Simulation summary

Within HSE, A15 Mo3Sn (space group No. 223) (r2SCAN structure) is found to have an average Fermi velocity of 6.91 ×10⁵ m/s.